Relaxed structures from a DFT study of these cases:
- C on Si's site with added H near the interface of SiO2 on the polar faces of 4H-SiC
- C on Si's site near the interface of SiO2 on the polar faces of 4H-SiC

They can include metastable forms and reference structures, such as a clean host or a free molecule. Learned potentials proposed many of the starting structures, and made any amorphous part.

A periodic cell (C92H9O63Si119, charge -1), relaxed in r2SCAN:
283
Lattice="11.0972 0 0 -0.4268 11.089 0 -0.8096 0.6209 25.9901" pbc="T T T"
C 4.079 4.643 0.502
C 4.952 1.639 0.644
C 3.191 7.628 0.614
C 1.905 2.397 0.747
C 0.986 5.311 0.745
C 6.183 6.867 0.702
C 8.299 9.032 0.711
C 2.34 10.566 0.748
C 10.871 0.115 0.766
C 7.98 1.04 0.751
C 10.03 3.049 0.802
C 7.052 3.892 0.78
C 9.2 6.07 0.83
C 0.201 8.292 0.805
C 5.33 9.82 0.788
Si 3.645 2.907 1.233
Si 2.77 5.86 1.175
Si 5.759 5.135 1.3
Si 4.897 8.087 1.331
Si 1.919 8.82 1.332
Si 7.059 10.321 1.3
Si 1.483 0.676 1.368
Si 6.615 2.176 1.357
Si 0.622 3.585 1.394
Si 8.753 4.319 1.406
Si 7.877 7.327 1.376
Si 10.007 9.504 1.393
Si 4.056 11.046 1.362
Si 9.649 1.357 1.519
Si -0.215 6.598 1.461
C 2.763 5.851 3.124
C 1.499 0.692 3.235
C 6.613 2.15 3.238
C 3.642 2.911 3.156
C 5.748 5.119 3.195
C 4.896 8.07 3.206
C 1.938 8.807 3.207
C 7.069 10.307 3.215
C 4.06 11.04 3.236
C 0.63 3.618 3.267
C 8.749 4.355 3.273
C -0.219 6.594 3.317
C 7.904 7.331 3.256
C 10.047 9.534 3.271
C 9.618 1.37 3.357
Si 3.213 1.191 3.85
Si 5.332 3.393 3.845
Si 2.354 4.133 3.821
Si 4.463 6.344 3.825
Si 6.198 0.424 3.878
Si 0.229 1.898 3.925
Si 8.318 2.624 3.902
Si 10.454 4.86 3.903
Si 7.457 5.603 3.876
Si 1.51 7.086 3.856
Si 6.602 8.567 3.851
Si 3.633 9.308 3.859
Si 0.678 10.047 3.857
Si 9.6 7.857 3.958
Si 8.773 10.715 3.965
C 3.225 1.2 5.748
C 5.334 3.385 5.743
C 2.35 4.133 5.731
C 4.457 6.339 5.727
C 1.504 7.093 5.748
C 6.571 8.547 5.731
C 3.647 9.303 5.749
C 0.806 10.092 5.705
C 6.193 0.404 5.761
C 0.219 1.905 5.795
C 8.325 2.593 5.775
C 10.439 4.894 5.775
C 7.451 5.598 5.757
C 9.557 7.947 5.862
C 8.781 10.623 5.863
H -0.18 9.806 6.072
Si 1.532 0.699 6.385
Si 9.61 1.324 6.393
Si 6.601 2.12 6.376
Si 3.633 2.906 6.38
Si 0.637 3.649 6.378
Si 8.731 4.355 6.374
Si 5.744 5.115 6.36
Si 2.763 5.851 6.378
Si -0.232 6.656 6.381
Si 7.87 7.378 6.404
Si 4.894 8.061 6.369
Si 1.957 8.812 6.373
Si 7.055 10.22 6.43
Si 4.063 11.03 6.38
C 9.265 9.318 6.682
C 9.929 9.509 8.141
C 5.712 5.104 8.246
C -0.227 6.583 8.247
C 1.472 0.672 8.271
C 9.568 1.383 8.256
C 6.574 2.126 8.26
C 3.606 2.885 8.281
C 0.635 3.632 8.255
C 8.725 4.347 8.251
C 2.749 5.84 8.277
C 7.828 7.295 8.267
C 4.872 8.058 8.269
C 1.899 8.799 8.261
C 6.974 10.284 8.308
C 4.022 11.021 8.281
Si 10.031 3.096 8.842
Si 6.982 3.854 8.835
Si 9.143 6.108 8.827
Si 0.155 8.325 8.831
Si 8.265 9.032 8.833
Si -0.686 11.224 8.836
Si 7.858 0.906 8.912
Si 4.874 1.649 8.931
Si 1.897 2.398 8.911
Si 4.021 4.605 8.913
Si 1.04 5.352 8.902
Si 6.144 6.819 8.897
Si 3.171 7.567 8.908
Si 5.288 9.782 8.923
Si 2.317 10.523 8.897
C 10.037 3.089 10.707
C 6.968 3.845 10.69
C 9.144 6.113 10.678
C 0.161 8.307 10.748
C 7.861 0.917 10.825
C 1.89 2.404 10.822
C 4.02 4.605 10.825
C 1.035 5.342 10.816
C 6.139 6.822 10.795
C 3.169 7.565 10.819
C 8.264 9.036 10.784
C 5.285 9.778 10.83
C 2.311 10.522 10.791
C -0.688 11.25 10.756
C 4.865 1.647 10.866
Si 8.718 4.349 11.1
Si 1.447 0.664 11.386
Si 9.574 1.411 11.428
Si 6.592 2.158 11.447
Si 0.588 3.619 11.448
Si 5.753 5.087 11.393
Si -0.277 6.568 11.377
Si 7.861 7.302 11.381
Si 1.866 8.799 11.396
Si 9.977 9.533 11.373
Si 7.004 10.266 11.431
Si 3.583 2.895 11.492
Si 2.745 5.841 11.45
Si 4.878 8.056 11.463
Si 4.002 10.993 11.472
C 8.721 4.333 12.827
C 1.454 0.671 13.254
C 5.797 5.073 13.278
C -0.302 6.535 13.29
C 7.88 7.265 13.289
C 1.854 8.792 13.281
C 9.995 9.554 13.255
C 7 10.275 13.331
C 9.57 1.444 13.421
C 6.603 2.171 13.386
C 0.549 3.622 13.41
C 2.765 5.855 13.362
C 4.898 8.05 13.412
C 3.999 10.976 13.4
C 3.565 2.915 13.462
Si 10.18 4.792 13.847
Si 7.62 5.434 13.801
Si 9.576 7.813 13.842
Si 8.342 2.871 13.878
Si 4.535 6.294 13.925
Si 1.4 7.071 13.89
Si 0.594 10.04 13.875
Si 8.711 10.772 13.922
Si 6.151 0.422 13.962
Si 3.141 1.141 13.953
Si 0.206 1.868 13.984
Si 5.33 3.405 13.963
Si 2.23 4.19 14.041
Si 6.644 8.522 13.965
Si 3.533 9.212 14.024
C 8.707 4.401 15.151
H 1.243 7.146 15.339
O 9.525 7.947 15.478
O 0.652 10.206 15.527
O 6.04 0.434 15.584
O 2.938 1.023 15.589
O 5.49 3.613 15.602
O 4.769 6.157 15.561
O 6.972 8.564 15.605
O 3.303 8.94 15.649
O 8.72 10.521 15.561
O 0.409 1.653 15.652
O 1.984 4.472 15.666
Si 8.474 9.009 16.127
Si 1.513 0.539 16.214
H 8.691 4.442 16.237
Si 5.171 4.907 16.521
Si 6.205 0.75 17.141
H 10.375 1.737 17.069
Si 2.388 5.127 17.099
O 2.431 6.744 17.102
Si 3.066 8.242 17.106
O 7.428 1.789 17.322
O 3.869 4.565 17.422
O 4.866 1.453 17.746
O 6.265 5.276 17.651
O 8.746 8.961 17.697
O 4.53 8.181 17.781
O 1.213 11.499 17.818
O 10.002 1.533 17.939
O 6.068 10.41 17.869
O 2.081 9.1 18.068
O 1.49 4.58 18.332
Si 8.595 2.155 18.38
O 8.716 3.777 18.52
Si 5.567 9.067 18.631
O 8.944 6.485 18.702
Si 8.383 7.992 18.934
Si 1.473 10.326 18.935
O 6.77 8.066 19.041
Si 4.545 2.213 19.145
Si 5.872 5.038 19.246
O 2.981 2.597 19.286
O 5.478 3.482 19.413
Si 8.693 5.079 19.485
O 0.06 10.018 19.647
Si 1.874 3.704 19.656
H 4.824 5.935 19.72
O 8.161 1.454 19.775
O 4.844 9.55 19.981
O 7.216 5.232 20.132
O 0.517 3.001 20.199
O 2.502 10.671 20.163
O 4.965 1.163 20.291
O 9.038 8.596 20.27
O 9.79 4.872 20.649
Si 4.055 10.764 20.673
Si 10.088 9.693 20.815
O 2.431 4.65 20.88
Si 8.667 1.168 21.278
Si -0.523 3.608 21.301
O 9.255 10.99 21.308
O 9.517 2.478 21.732
O 1.053 6.698 21.753
O -0.232 9.023 22.069
O 7.348 0.929 22.203
Si 1.656 5.25 22.181
O 4.521 10.669 22.223
O 0.41 4.223 22.498
Si 0.202 7.641 22.763
Si 5.627 11.521 23.072
O 9.975 6.801 23.215
O 2.544 5.511 23.508
O 5.233 1.575 23.83
O 1.166 7.926 24.035
O 8.851 4.464 24.118
O 4.126 3.708 24.22
O 9.785 2.041 24.324
O 5.095 5.999 24.307
O 3.962 8.192 24.265
O 6.699 8.254 24.281
O 2.403 10.122 24.324
O 8.722 10.387 24.336
O 6.174 10.652 24.303
O 0.015 11.245 24.331
O 2.64 1.59 24.359
Si 9.6 5.886 24.491
Si 3.696 5.183 24.612
Si 4.091 2.213 24.755
Si 5.344 7.519 24.828
Si 2.465 8.568 24.763
Si 7.333 9.678 24.85
Si 1.518 11.326 24.902
Si 9.65 11.633 24.897
Si 8.817 3.123 25.067
O 7.468 2.135 25.337
O -0.082 5.689 25.3
O 8.552 6.768 25.367
H 1.011 3.046 25.643
H 6.278 4.5 25.676
H -0.643 8.858 25.701
H 4.503 10.457 25.686

A periodic cell (C92H9O63Si119, charge +1), relaxed in r2SCAN:
283
Lattice="11.0972 0 0 -0.4268 11.089 0 -0.8096 0.6209 25.9901" pbc="T T T"
C 4.051 4.611 0.504
C 3.159 7.61 0.644
C 4.929 1.611 0.652
C 0.97 5.27 0.709
C 6.14 6.837 0.696
C 8.269 9 0.706
C 10.847 0.079 0.78
C 7.962 1.014 0.753
C 1.881 2.348 0.769
C 10.011 3.017 0.794
C 7.026 3.862 0.775
C 9.178 6.037 0.799
C 0.179 8.264 0.807
C 5.313 9.798 0.81
C 2.317 10.537 0.776
Si 3.62 2.873 1.231
Si 2.747 5.831 1.165
Si 6.592 2.149 1.347
Si 5.726 5.103 1.285
Si 7.837 7.286 1.329
Si 4.871 8.065 1.336
Si 7.047 10.298 1.294
Si 1.454 0.629 1.394
Si 0.604 3.552 1.375
Si 8.733 4.288 1.379
Si -0.226 6.549 1.408
Si 1.882 8.804 1.361
Si 9.975 9.464 1.377
Si 4.036 11.023 1.37
Si 9.634 1.333 1.508
C 2.743 5.828 3.126
C 6.594 2.125 3.239
C 3.612 2.873 3.166
C 5.713 5.082 3.189
C 7.85 7.276 3.206
C 4.869 8.058 3.226
C 7.063 10.289 3.24
C 1.459 0.636 3.289
C 0.623 3.585 3.256
C 8.731 4.323 3.257
C -0.218 6.526 3.257
C 1.877 8.801 3.274
C 9.989 9.461 3.274
C 4.04 11.017 3.255
C 9.611 1.351 3.356
Si 5.303 3.36 3.839
Si 2.34 4.111 3.817
Si 7.421 5.554 3.838
Si 4.442 6.323 3.819
Si 1.483 7.052 3.848
Si 9.559 7.719 3.833
Si 6.59 8.544 3.836
Si 6.183 0.405 3.87
Si 3.183 1.155 3.858
Si 0.218 1.886 3.925
Si 8.298 2.601 3.885
Si 10.444 4.809 3.876
Si 3.593 9.294 3.873
Si 0.559 10.01 3.918
Si 8.781 10.707 3.94
C 5.306 3.351 5.743
C 2.348 4.127 5.734
C 7.411 5.537 5.733
C 4.45 6.339 5.727
C 1.468 7.073 5.747
C 9.513 7.563 5.677
C 6.594 8.552 5.738
C 6.217 0.388 5.763
C 3.188 1.15 5.766
C 0.22 1.91 5.804
C 8.301 2.595 5.769
C 10.444 4.801 5.758
C 3.559 9.308 5.768
C 0.411 10.044 5.897
C 8.928 10.669 5.9
H 9.752 8.566 6.025
Si 7.82 7.257 6.348
Si 1.488 0.717 6.441
Si 9.618 1.435 6.42
Si 6.588 2.121 6.386
Si 3.61 2.889 6.394
Si 0.653 3.633 6.387
Si 8.726 4.339 6.37
Si 5.71 5.086 6.361
Si 2.76 5.85 6.384
Si -0.222 6.512 6.358
Si 4.866 8.068 6.374
Si 1.85 8.798 6.423
Si 7.07 10.246 6.428
Si 4.055 11.012 6.401
C 10.135 10.011 6.587
C 10.039 9.637 8.068
C 8.732 4.375 8.244
C 5.73 5.126 8.243
C -0.218 6.607 8.229
C 7.872 7.35 8.218
C 1.497 0.709 8.31
C 9.583 1.431 8.273
C 6.586 2.142 8.264
C 3.622 2.904 8.29
C 0.65 3.653 8.264
C 2.763 5.86 8.279
C 4.89 8.08 8.265
C 1.921 8.818 8.287
C 7.015 10.303 8.294
C 4.044 11.037 8.292
Si 6.994 3.876 8.845
Si 9.163 6.133 8.822
Si 0.208 8.341 8.842
Si 8.307 9.083 8.843
Si -0.215 0.259 8.919
Si 7.877 0.945 8.929
Si 1.925 2.441 8.947
Si 10.045 3.147 8.868
Si 4.039 4.628 8.927
Si 1.059 5.376 8.918
Si 6.168 6.85 8.89
Si 3.198 7.579 8.925
Si 5.311 9.797 8.932
Si 2.346 10.547 8.929
Si 4.889 1.67 8.952
C 10.057 3.121 10.721
C 6.988 3.869 10.692
C 9.164 6.138 10.666
C 0.183 8.334 10.743
C 8.322 9.073 10.749
C 7.884 0.948 10.828
C 1.914 2.438 10.842
C 4.042 4.633 10.83
C 1.055 5.371 10.82
C 6.172 6.853 10.782
C 3.196 7.59 10.823
C 5.317 9.803 10.828
C 2.336 10.549 10.806
C -0.661 11.295 10.792
C 4.885 1.672 10.875
Si 8.734 4.378 11.113
Si 1.484 0.701 11.419
Si 5.777 5.116 11.4
Si -0.258 6.591 11.386
Si 7.891 7.325 11.376
Si 1.895 8.824 11.412
Si 10.019 9.566 11.393
Si 7.033 10.3 11.433
Si 9.589 1.453 11.464
Si 6.61 2.188 11.465
Si 3.609 2.926 11.518
Si 0.608 3.651 11.473
Si 2.768 5.867 11.467
Si 4.906 8.081 11.473
Si 4.031 11.019 11.492
C 8.742 4.364 12.835
C 1.48 0.701 13.27
C 5.82 5.104 13.278
C -0.282 6.564 13.287
C 7.906 7.301 13.272
C 1.875 8.818 13.285
C 10.02 9.583 13.257
C 7.03 10.298 13.32
C 9.59 1.475 13.435
C 6.625 2.199 13.393
C 0.568 3.652 13.419
C 2.786 5.882 13.369
C 4.922 8.075 13.409
C 4.024 11 13.406
C 3.588 2.943 13.474
Si 7.64 5.467 13.806
Si 9.599 7.841 13.846
Si 8.36 2.906 13.896
Si 10.199 4.823 13.859
Si 4.558 6.321 13.937
Si 1.42 7.096 13.901
Si 0.62 10.068 13.89
Si 8.734 10.798 13.935
Si 6.175 0.446 13.971
Si 3.168 1.167 13.975
Si 0.231 1.898 14.005
Si 5.354 3.436 13.978
Si 6.667 8.549 13.965
Si 3.556 9.234 14.038
Si 2.25 4.218 14.059
C 8.726 4.442 15.159
H 1.25 7.172 15.347
O 9.543 7.97 15.475
O 0.669 10.233 15.534
O 6.066 0.444 15.584
O 2.958 1.041 15.603
O 5.52 3.648 15.607
O 4.796 6.184 15.564
O 6.994 8.583 15.595
O 3.318 8.952 15.649
O 8.739 10.537 15.564
O 0.434 1.681 15.662
O 1.99 4.498 15.671
Si 8.491 9.027 16.139
Si 1.531 0.561 16.235
H 8.708 4.485 16.245
Si 5.188 4.935 16.538
H 10.403 1.773 17.121
Si 2.396 5.146 17.113
O 2.435 6.763 17.096
Si 3.075 8.258 17.117
Si 6.225 0.754 17.152
O 7.449 1.792 17.317
O 3.879 4.585 17.416
O 4.885 1.456 17.75
O 6.277 5.303 17.665
O 8.76 8.968 17.704
O 1.645 0.428 17.834
O 4.54 8.191 17.781
O 6.088 10.409 17.861
O 10.01 1.528 17.969
O 2.086 9.121 18.064
O 1.498 4.589 18.337
Si 8.601 2.16 18.394
O 8.722 3.782 18.515
Si 5.581 9.072 18.634
O 8.955 6.488 18.696
Si 8.392 7.992 18.939
Si 1.475 10.336 18.948
O 6.78 8.068 19.039
Si 4.56 2.221 19.149
O 2.997 2.609 19.279
Si 5.887 5.049 19.263
O 5.496 3.49 19.406
Si 8.706 5.084 19.484
Si 1.883 3.705 19.658
H 4.833 5.939 19.739
O 0.063 10.025 19.659
O 8.147 1.461 19.785
O 4.855 9.563 19.978
O 7.234 5.24 20.142
O 0.529 2.995 20.2
O 2.506 10.678 20.17
O 4.972 1.172 20.299
O 9.045 8.594 20.275
O 9.806 4.871 20.642
Si 4.059 10.772 20.67
Si 10.087 9.698 20.821
O 2.433 4.654 20.884
Si 8.664 1.171 21.284
Si -0.517 3.603 21.294
O 9.247 10.99 21.318
O 9.52 2.479 21.737
O 1.057 6.708 21.76
O -0.242 9.027 22.084
O 7.35 0.932 22.226
Si 1.647 5.251 22.175
O 4.516 10.666 22.225
O 0.405 4.224 22.499
Si 0.186 7.636 22.759
Si 5.621 11.513 23.07
O 9.964 6.776 23.197
O 2.524 5.511 23.514
O 5.221 1.553 23.852
O 8.828 4.43 24.11
O 1.118 7.915 24.066
O 4.089 3.679 24.227
O 9.772 2.003 24.331
O 5.078 5.962 24.316
O 3.917 8.149 24.276
O 6.669 8.222 24.292
O 8.705 10.348 24.346
O 6.153 10.631 24.307
O 2.61 1.565 24.382
O 2.399 10.102 24.357
O -0.002 11.2 24.355
Si 9.595 5.848 24.458
Si 3.669 5.159 24.603
Si 4.067 2.185 24.754
Si 5.307 7.488 24.817
Si 2.427 8.544 24.776
Si 7.306 9.65 24.837
Si 1.498 11.297 24.918
Si 9.63 11.595 24.896
Si 8.8 3.091 25.052
O 7.454 2.1 25.344
O -0.088 5.619 25.273
O 8.56 6.742 25.345
H 0.989 2.964 25.663
H 6.245 4.468 25.67
H -0.638 8.854 25.701
H 4.494 10.44 25.706

A periodic cell (C92H9O63Si119, net moment 1 μB), relaxed in r2SCAN:
283
Lattice="11.0972 0 0 -0.4268 11.089 0 -0.8096 0.6209 25.9901" pbc="T T T"
C 4.052 4.611 0.505
C 3.16 7.609 0.642
C 4.93 1.611 0.652
C 0.97 5.27 0.712
C 6.142 6.838 0.696
C 8.27 9.002 0.708
C 10.847 0.08 0.781
C 7.962 1.015 0.753
C 1.881 2.347 0.769
C 10.011 3.019 0.794
C 7.027 3.864 0.776
C 9.178 6.038 0.801
C 0.179 8.265 0.808
C 5.311 9.797 0.806
C 2.317 10.537 0.776
Si 3.62 2.873 1.237
Si 2.747 5.831 1.171
Si 5.728 5.103 1.291
Si 7.839 7.289 1.336
Si 4.871 8.065 1.34
Si 7.045 10.298 1.3
Si 1.455 0.629 1.403
Si 6.594 2.15 1.353
Si 0.604 3.551 1.381
Si 8.734 4.29 1.385
Si -0.226 6.551 1.415
Si 1.883 8.802 1.366
Si 9.976 9.467 1.391
Si 4.035 11.022 1.374
Si 9.633 1.333 1.515
C 2.744 5.826 3.126
C 6.594 2.126 3.24
C 3.613 2.874 3.165
C 5.714 5.084 3.19
C 7.852 7.278 3.208
C 4.869 8.057 3.224
C 7.059 10.29 3.232
C 1.46 0.633 3.288
C 0.622 3.583 3.257
C 8.732 4.325 3.259
C -0.218 6.528 3.259
C 1.881 8.797 3.267
C 9.989 9.464 3.278
C 4.039 11.017 3.253
C 9.608 1.35 3.356
Si 5.303 3.361 3.843
Si 2.339 4.109 3.821
Si 7.423 5.558 3.845
Si 4.442 6.323 3.822
Si 6.591 8.545 3.84
Si 6.183 0.405 3.872
Si 3.182 1.155 3.866
Si 0.216 1.881 3.933
Si 8.3 2.603 3.894
Si 10.445 4.81 3.882
Si 1.483 7.052 3.852
Si 9.562 7.725 3.851
Si 3.592 9.293 3.875
Si 0.565 10.003 3.939
Si 8.773 10.704 3.959
C 5.307 3.356 5.744
C 2.347 4.123 5.735
C 7.409 5.544 5.736
C 4.447 6.337 5.727
C 1.471 7.066 5.748
C 9.518 7.575 5.685
C 6.59 8.55 5.738
C 6.215 0.389 5.762
C 3.194 1.16 5.767
C 0.219 1.906 5.805
C 8.3 2.61 5.773
C 10.446 4.799 5.761
C 3.561 9.306 5.766
C 0.456 10.06 5.887
C 8.897 10.704 5.89
H 9.768 8.583 6.049
Si 7.829 7.265 6.346
Si 1.485 0.69 6.431
Si 9.608 1.413 6.413
Si 6.593 2.123 6.383
Si 3.612 2.887 6.391
Si 0.65 3.622 6.386
Si 8.724 4.342 6.368
Si 5.712 5.088 6.359
Si 2.757 5.847 6.381
Si -0.227 6.517 6.356
Si 4.866 8.068 6.371
Si 1.838 8.805 6.409
Si 7.084 10.249 6.415
Si 4.053 11.016 6.396
C 10.142 10.05 6.602
C 10.041 9.644 8.117
C 8.732 4.374 8.246
C 5.728 5.124 8.243
C -0.216 6.601 8.23
C 7.867 7.347 8.219
C 1.498 0.708 8.311
C 9.584 1.431 8.276
C 6.586 2.139 8.264
C 3.621 2.903 8.29
C 0.651 3.651 8.265
C 2.762 5.858 8.279
C 4.887 8.079 8.264
C 1.913 8.816 8.283
C 7.021 10.298 8.29
C 4.045 11.034 8.29
Si 6.996 3.874 8.84
Si 9.163 6.133 8.817
Si 0.188 8.346 8.837
Si 8.327 9.079 8.839
Si -0.221 0.233 8.914
Si 7.884 0.94 8.921
Si 4.889 1.667 8.944
Si 1.922 2.432 8.939
Si 10.045 3.139 8.862
Si 4.038 4.627 8.922
Si 1.055 5.373 8.911
Si 6.169 6.85 8.884
Si 3.19 7.581 8.917
Si 5.316 9.797 8.922
Si 2.339 10.546 8.92
C 10.057 3.124 10.721
C 6.989 3.869 10.692
C 9.164 6.139 10.666
C 0.183 8.335 10.748
C 7.885 0.947 10.829
C 1.915 2.439 10.842
C 4.043 4.633 10.83
C 1.055 5.372 10.82
C 6.172 6.853 10.781
C 3.195 7.59 10.821
C 8.322 9.073 10.754
C 5.318 9.803 10.825
C 2.334 10.549 10.806
C -0.66 11.305 10.803
C 4.886 1.672 10.874
Si 8.735 4.379 11.108
Si 1.481 0.703 11.417
Si 5.777 5.117 11.395
Si -0.258 6.594 11.381
Si 7.892 7.328 11.372
Si 1.893 8.824 11.406
Si 10.02 9.573 11.389
Si 7.034 10.299 11.428
Si 9.593 1.454 11.46
Si 6.611 2.186 11.458
Si 3.608 2.925 11.51
Si 0.608 3.651 11.466
Si 2.767 5.868 11.46
Si 4.905 8.081 11.464
Si 4.029 11.018 11.484
C 8.741 4.365 12.832
C 1.482 0.702 13.274
C 5.819 5.104 13.277
C -0.282 6.564 13.287
C 7.906 7.301 13.273
C 1.876 8.818 13.286
C 10.02 9.584 13.261
C 7.029 10.299 13.321
C 9.589 1.478 13.44
C 6.625 2.199 13.391
C 0.568 3.653 13.419
C 2.786 5.882 13.367
C 4.922 8.076 13.408
C 4.024 11 13.405
C 3.589 2.943 13.473
Si 7.64 5.468 13.802
Si 9.6 7.842 13.843
Si 8.36 2.907 13.893
Si 10.199 4.824 13.855
Si 4.557 6.321 13.931
Si 1.42 7.097 13.897
Si 0.621 10.068 13.888
Si 8.734 10.8 13.933
Si 6.176 0.447 13.965
Si 3.169 1.168 13.973
Si 0.23 1.899 14.003
Si 5.354 3.435 13.973
Si 6.666 8.549 13.961
Si 3.557 9.235 14.032
Si 2.251 4.218 14.052
C 8.724 4.443 15.157
H 1.253 7.17 15.343
O 9.542 7.968 15.476
O 0.672 10.231 15.536
O 6.067 0.445 15.583
O 2.962 1.043 15.605
O 5.518 3.646 15.605
O 4.792 6.184 15.562
O 6.992 8.583 15.596
O 3.321 8.955 15.649
O 8.737 10.539 15.566
O 0.434 1.681 15.665
O 1.996 4.496 15.67
Si 8.49 9.026 16.133
Si 1.534 0.562 16.231
H 8.706 4.487 16.243
Si 5.189 4.935 16.531
Si 6.223 0.755 17.146
H 10.396 1.757 17.105
Si 2.399 5.147 17.108
O 2.437 6.763 17.099
Si 3.076 8.259 17.111
O 7.446 1.795 17.321
O 3.883 4.588 17.419
O 4.883 1.457 17.748
O 6.278 5.302 17.662
O 8.758 8.967 17.701
O 1.648 0.428 17.832
O 4.54 8.191 17.781
O 6.085 10.412 17.863
O 10.01 1.529 17.962
O 2.089 9.119 18.066
O 1.502 4.592 18.335
Si 8.602 2.158 18.392
O 8.723 3.78 18.52
Si 5.58 9.074 18.632
O 8.953 6.488 18.698
Si 8.392 7.994 18.935
Si 1.477 10.336 18.944
O 6.779 8.07 19.04
Si 4.559 2.222 19.146
O 2.996 2.609 19.279
Si 5.886 5.049 19.257
O 5.495 3.49 19.406
Si 8.704 5.084 19.485
Si 1.883 3.708 19.656
H 4.833 5.939 19.735
O 0.066 10.023 19.658
O 8.153 1.458 19.784
O 4.854 9.563 19.977
O 7.231 5.24 20.14
O 0.528 3 20.195
O 2.507 10.679 20.169
O 4.972 1.172 20.296
O 9.045 8.595 20.271
O 9.803 4.872 20.644
Si 4.06 10.773 20.671
Si 10.089 9.695 20.821
O 2.435 4.654 20.883
Si 8.665 1.169 21.284
Si -0.517 3.604 21.294
O 9.25 10.989 21.316
O 9.522 2.477 21.733
O 1.055 6.703 21.758
O -0.241 9.02 22.081
O 7.349 0.932 22.221
Si 1.651 5.25 22.178
O 4.519 10.668 22.223
O 0.409 4.22 22.497
Si 0.187 7.632 22.763
Si 5.622 11.515 23.074
O 9.964 6.773 23.197
O 2.528 5.509 23.513
O 5.22 1.557 23.846
O 8.833 4.427 24.106
O 1.124 7.912 24.061
O 4.088 3.679 24.224
O 9.769 2.002 24.329
O 5.076 5.966 24.313
O 3.918 8.152 24.274
O 6.667 8.226 24.289
O 8.705 10.351 24.344
O 6.157 10.633 24.305
O 2.614 1.561 24.379
O 2.392 10.1 24.352
O -0.002 11.204 24.353
Si 9.594 5.847 24.464
Si 3.671 5.158 24.61
Si 4.068 2.186 24.759
Si 5.308 7.49 24.822
Si 2.429 8.544 24.78
Si 7.308 9.652 24.844
Si 1.497 11.297 24.923
Si 9.631 11.596 24.904
Si 8.8 3.091 25.057
O 7.452 2.103 25.341
O -0.087 5.626 25.272
O 8.553 6.738 25.343
H 0.989 2.965 25.664
H 6.247 4.47 25.671
H -0.642 8.857 25.702
H 4.488 10.438 25.702
